Computed values

The (0001) surface of Y5Ge3 (space group P63/mcm) was studied in RPBE, where its RPBE E_ads(CH4, molecular) equals -0.09 eV.